{"compound": "BaMgPH", "space_group": "P63mc", "method": "PBEsol+D3(BJ)+SOC", "calculated band gap [eV]": 1.12}